Computed values

compound; space group; case; theory; remark; result
V6CrGe; Pm-3; -1.2% uniaxial strain along [001]; r²SCAN; -; "density of states within about 0.2 eV of the Fermi energy 0.783 states/eV per atom; strain-induced change in total energy 1.757 meV/atom; tension-positive uniaxial stress -3.441 GPa"
TlSe-type InGaTe2; I4/mcm, No. 140; +1% uniaxial deformation along [100]; GGA-PBEsol; -; mean atomic volume 28.6 Å3/atom
Ir2Rh4Al3Cd3; Pmmm, No. 47; -; r²SCAN+SOC; -; density of states within about 0.4 eV of the Fermi energy 0.374 states/eV per atom
WNi5Al4; P4/mmm, No. 123; -; GGA-PBEsol; -; softest optical mode frequency at q = 0 (negative if unstable) 80.60 cm^-1
ZnHfO3; R-3c, No. 167; -; TASK; -; me* 0.43 m0
Pb2SeBr2; R-3m, No. 166; -3.6% uniaxial deformation along [1-100]; LDA; -; hole effective mass (harmonic mean over directions) 0.495 m0
Hf3Nb4N7; R-3m, No. 166; 6 GPa; PET-OMat-S (machine-learned potential); -; mean atomic volume 11.1 Å3/atom
Pt7Al; Fm-3m, No. 225; 6 GPa; r²SCAN+SOC; doubtful; density of states within about 0.2 eV of the Fermi energy 0.916 states/eV per atom
BaLi4Sb2; R-3m; -; r²SCAN+rVV10; -; me* 0.40 m0
ZrTi5Ga2O2; Amm2, No. 38; -; HSE; -; heat of formation -1.38 eV per atom
TiCo7; P-6m2, No. 187; -; r²SCAN+rVV10; doubtful; "density of states within about 0.2 eV of the Fermi energy 0.906 states/eV per atom; spin polarization around the Fermi energy -70.41 %; highest spin magnetic moment among all atomic sites 1.854 Bohr magnetons"
RbCrSnSe4; P1, No. 1; ordered P1 structure with 56% unlike-atom pairs; GGA-PBEsol; -; "highest spin magnetic moment among all atomic sites 2.720 Bohr magnetons; relative energy E_rel (reference: Pm ordering) -4.696 meV/atom"
Sc2GeSe; Pmmn, No. 59; -; r²SCAN; -; density of states within about 0.4 eV of the Fermi energy 0.190 states/eV per atom
HfZr2S5Te; P1, No. 1; ordered P1 structure with 56% unlike-atom pairs; HSE06+D3; -; mean atomic volume 24.9 Å3/atom
LiHfCoGe; F-43m, No. 216; -; TASK; doubtful; me* 1.10 m0
ScNb4Fe5; P4/mmm, No. 123; +1.2% uniaxial deformation along [100]; vdW-DF2; -; net spin moment 0.28 μB/atom